First-principles data

r2SCAN meta-GGA gives Cs2F4Pb (#139) a VB1–VB2 splitting of 2.61 eV.
r²SCAN+rVV10 gives Sr2ErPaBi4 (P2/m) a VB1–VB2 splitting of 0.01 eV.
r²SCAN+rVV10 predicts that S (#70) has a VB1–VB2 splitting of 0.44 eV.
r²SCAN+rVV10 gives Ba2Ca2SSb2 (#139) a VB1–VB2 splitting of 0.00 eV.
r2SCAN meta-GGA gives Bi3Mo2O12Sc (#15) a VB1–VB2 splitting of 0.00 eV.
r2SCAN meta-GGA gives NdVO4 (I41/amd) a VB1–VB2 splitting of 0.00 eV.
r²SCAN+rVV10 gives C5H5N6NaO (P21/c) a VB1–VB2 splitting of 0.00 eV.
r2SCAN meta-GGA predicts that B2BaBe2F2O6Zn (#147) has a VB1–VB2 splitting of 0.13 eV.
r2SCAN meta-GGA gives AgF3RbTl (#11) a VB1–VB2 splitting of 0.00 eV.
r²SCAN+rVV10 gives BeBr4CsLi (#11) a VB1–VB2 splitting of 0.60 eV.
r2SCAN meta-GGA gives O7Sc3Ta (#63) a VB1–VB2 splitting of 0.08 eV.
r²SCAN+rVV10 gives RbAuSe (Cmcm) a VB1–VB2 splitting of 0.98 eV.
r²SCAN+rVV10 gives K3Nd2Se6Sm (#12) a VB1–VB2 splitting of 0.00 eV.
r2SCAN meta-GGA gives BiLiOSr2 (#123) a VB1–VB2 splitting of 0.69 eV.
r2SCAN meta-GGA predicts that ClLaO4Se (#12) has a VB1–VB2 splitting of 0.23 eV.
r2SCAN meta-GGA gives IrP3O9 (Cc) a VB1–VB2 splitting of 0.05 eV.
r²SCAN+rVV10 predicts that NaInTeS (Cc) has a VB1–VB2 splitting of 0.33 eV.
r²SCAN+rVV10 gives Ce3K4S8 (#166) a VB1–VB2 splitting of 0.13 eV.
r2SCAN meta-GGA predicts that LiLa3SiS7 (P63) has a VB1–VB2 splitting of 0.07 eV.
r²SCAN+rVV10 predicts that AlHg2KSe4 (#23) has a VB1–VB2 splitting of 0.23 eV.
r²SCAN+rVV10 predicts that BiOSe2Y (#129) has a VB1–VB2 splitting of 0.00 eV.
r2SCAN meta-GGA predicts that Cu2O2Se2TbTm (#99) has a VB1–VB2 splitting of 0.00 eV.
r²SCAN+rVV10 predicts that Bi2MgS4 (#166) has a VB1–VB2 splitting of 0.70 eV.
r2SCAN meta-GGA gives KMo2O8Tl3 (#164) a VB1–VB2 splitting of 0.93 eV.
r²SCAN+rVV10 predicts that C8H8O6Zn (#15) has a VB1–VB2 splitting of 0.00 eV.
r²SCAN+rVV10 predicts that C11H14ClNO (#2) has a VB1–VB2 splitting of 0.02 eV.
r2SCAN meta-GGA predicts that Bi2O2S (P-3m1) has a VB1–VB2 splitting of 0.75 eV.
r2SCAN meta-GGA predicts that ScSnNbO6 (P42nm) has a VB1–VB2 splitting of 0.28 eV.
r²SCAN+rVV10 gives double perovskite BiCl6Cs2Cu (#225) a VB1–VB2 splitting of 0.26 eV.
r²SCAN+rVV10 gives K3SiSe3 (C2/m) a VB1–VB2 splitting of 0.00 eV.
r2SCAN meta-GGA predicts that B3N6NaSr4 (#229) has a VB1–VB2 splitting of 0.00 eV.
r²SCAN+rVV10 predicts that P2Se7Zr (#70) has a VB1–VB2 splitting of 0.11 eV.